Calculations on Bi at the Σ9 symmetric tilt boundary with GB plane (221) and tilt axis [1-10] in bcc Mo (one solute atom per 0.89 nm²) with DFT (PBEsol) (remark: the same calculation in r2SCAN missed its lab check) yield a segregation energy at the most stable site, relative to a substitutional site in bulk Mo (negative = favorable segregation) of -1.89 eV.